First-principles data

Calculations on L10 CuNi with rev-vdW-DF2 (remark: doubtful) yield a density of states within about 0.2 eV of the Fermi level of 1.099 states/eV per atom.

With HSE06@PBE, we obtain for a two-dimensional crystal of HfSn<sub>2</sub>S<sub>6</sub> (No. 148) (thickness of 2 layers) a calculated band gap of 1.92 eV.

With PBEsol, we obtain for a zinc-blende SnC(110) slab (No. 216) (slab thickness 8.9 Å, H-passivated) a calculated band gap of 1.73 eV.

With r²SCAN, we obtain for a (001) film of CoCu2 (about 11 Å thick, with Ag for the outermost Cu) a density of states within about 0.2 eV of the Fermi level of 0.724 states/eV per atom, a spin polarisation near the Fermi level of -61.26 % and a largest spin moment on one atom of 1.872 μB.

With SevenNet-0 (machine-learned potential), we obtain for a Ti<sub>2</sub>GeSi<sub>3</sub>(100) slab (No. 5) (thickness t = 4.2 Å) a surface energy of 1.12 J/m².

With PET-MAD-S 1.6 (machine-learned potential), we obtain for InGa<sub>2</sub>Sb<sub>3</sub> (No. 44) an elastic Debye temperature of 226.4 K.

Calculations on an AlB<sub>2</sub>P<sub>2</sub>As(11-20) slab (No. 156) (thickness t = 8.3 Å) with PBEsol yield a surface energy of 0.79 J/m².

With PBEsol, we obtain for the (110) surface of B2 NiAl (Pm-3m) (4.0 Å film) a mean distance to the nearest neighbour of 2.450 Å, a distance between the film's outermost nuclei of 2.140 Å and a shortest distance between two atoms of 2.450 Å.

With r2SCAN+D3(BJ), we obtain for a sheet of InGaSe2 (R3m) (3 layers) (remark: doubtful) an ionization energy of 5.98 eV.

With PET-OMAD-S (machine-learned potential), we obtain for Hf<sub>2</sub>ZrCN<sub>2</sub> (No. 44) a lowest optical phonon at the zone centre (negative if imaginary) of 135.1 cm⁻¹.

Calculations on the (100) surface of ScVSi2 (Pmn21) (3.6 Å film) with PBEsol yield a work function of 4.22 eV.

Calculations on NaInF<sub>4</sub> (No. 166) with PBE yield a formation energy of -2.58 eV per atom.

Calculations on a W<sub>2</sub>Mo(10-10) slab (No. 164) (thickness t = 11.6 Å) with LDA yield a work function of 4.11 eV.

With PBEsol, we obtain for the C<sub>N</sub> defect in wurtzite AlN (1 out of 18) a net spin moment of the cell of 1 μB and a largest spin moment on one atom of 0.328 μB.

Calculations on In<sub>2</sub>Al<sub>5</sub>AsP<sub>6</sub> (No. 8) with PET-MAD-S 1.6 (machine-learned potential) yield a volume of 22.2 Å³ per atom.

With PBEsol, we obtain for InBN<sub>2</sub> (No. 115) a density of 6.435 g/cm³, a mean distance to the nearest neighbour of 1.776 Å, a mean distance from B to its 4 nearest neighbours of 1.664 Å and a mean distance from In to its 4 nearest neighbours of 2.113 Å.